transition-state theory on optB88-vdW//r2SCAN+rVV10 predicts that (cyclopentadienyl)tris(dimethylamido)hafnium adsorbed on a full inhibitor layer of 2,2,6,6-tetramethyl-3,5-heptanedione (enol) (bound by Hthd + OH* → C11H19O2* + H2O; 1.7 per nm²), less one molecule per cell, on amorphous HfO2 with 6.7×10¹⁴ OH/cm² (in-plane cell area 1.19 nm², pressure of the gas 10 Pa) (remark: not checked against measurements; one patch of a glass that a learned potential made; with estimated vibrations) has a log10 of the equilibrium fractional coverage of the molecular (non-dissociated) precursor state at 250 °C, ignoring its reactions of -2.2.

transition-state theory on optB88-vdW//r2SCAN+rVV10 gives (2,4-dimethylpentadienyl)(ethylcyclopentadienyl)ruthenium adsorbed on a full inhibitor layer of (dimethylamino)trimethylsilane (bound by SiMe3(NMe2) + H* → SiC3H9* + C2H7N; 2.8 per nm²) on amorphous SiO2 with 4.1×10¹⁴ OH/cm² (in-plane cell area 1.45 nm², pressure of the gas 10 Pa) (remark: not checked against measurements; one patch of a glass that a learned potential made; the slab has a lower form; with estimated vibrations) a log10 of the equilibrium fractional coverage of the molecular (non-dissociated) precursor state at 250 °C, ignoring its reactions of -8.3.

transition-state theory on optB88-vdW//r2SCAN+rVV10 predicts that (cyclopentadienyl)tris(dimethylamido)hafnium adsorbed on a full inhibitor layer of bis(dimethylamino)dimethylsilane (bound by SiMe2(NMe2)2 → SiC4H12N* + C2H6N*; 1.3 per nm²) on pristine W(110) (in-plane cell area 1.48 nm², pressure of the gas 10 Pa) (remark: not checked against measurements; with estimated vibrations) has a log10 of the equilibrium fractional coverage of the molecular (non-dissociated) precursor state at 250 °C, ignoring its reactions of -7.5.

transition-state theory on rev-vdW-DF2//r2SCAN+rVV10 predicts that H2 adsorbed on a full inhibitor layer of HCOOH (bound by HCOOH → CHO2* + ½ H2; 7.6 per nm²) on pristine Ru(0001) (in-plane cell area 1.57 nm², pressure of the gas 10 Pa) (remark: r2SCAN+rVV10 missed its lab check on layers' densities and losses) has a log10 of the equilibrium fractional coverage of the molecular (non-dissociated) precursor state at 250 °C, ignoring its reactions of -8.6.

transition-state theory on rev-vdW-DF2//r2SCAN+rVV10 predicts that tricarbonyl(trimethylenemethane)ruthenium adsorbed on a full inhibitor layer of acetylacetone (enol) (bound by Hacac → C5H7O2* + ½ H2; 2.7 per nm²), less one molecule per cell, on pristine Cu(111) (in-plane cell area 1.48 nm², pressure of the gas 10 Pa) (remark: not checked against measurements; the inhibitors move aside, over an unknown barrier; with estimated vibrations) has a log10 of the equilibrium fractional coverage of the molecular (non-dissociated) precursor state at 250 °C, ignoring its reactions of -8.5.

transition-state theory on r2SCAN+rVV10 gives tricarbonyl(trimethylenemethane)ruthenium adsorbed on a full inhibitor layer of butanal (bound by butanal → C4H8O*; 0.9 per nm²) on amorphous Si3N4 with 4.3 NH2 and 4.3 NH per nm² (1.16 nm² cell, gas at 10 Pa) (remark: not checked against measurements; one patch of a glass that a learned potential made; the slab has a lower form; with estimated vibrations) a log10 of the equilibrium fractional coverage of the molecular (non-dissociated) precursor state at 250 °C, ignoring its reactions of -7.2.

transition-state theory on r2SCAN+rVV10 gives bis(ethylcyclopentadienyl)ruthenium adsorbed on a full inhibitor layer of butanethiol (bound by BuSH + OH* → C4H9S* + H2O; 5.7 per nm²), less one molecule per cell, on wurtzite CoO(0001) with 5.7 bridging OH per nm² (a model of cobalt's native oxide) (1.40 nm² cell, gas at 10 Pa) (remark: not checked against measurements; with estimated vibrations) a log10 of the equilibrium fractional coverage of the molecular (non-dissociated) precursor state at 250 °C, ignoring its reactions of -9.4.

transition-state theory on rev-vdW-DF2//r2SCAN+rVV10 predicts that H2 adsorbed on a full inhibitor layer of acetylacetone (enol) (bound by Hacac + OH* → C5H7O2* + H2O; 3.6 per nm²) on amorphous Al2O3 with 7.2×10¹⁴ OH/cm² (in-plane cell area 1.11 nm², pressure of the gas 10 Pa) (remark: r2SCAN+rVV10 missed its lab check on layers' densities and losses; one patch of a glass that a learned potential made; the slab has a lower form) has a log10 of the equilibrium fractional coverage of the molecular (non-dissociated) precursor state at 250 °C, ignoring its reactions of -8.0.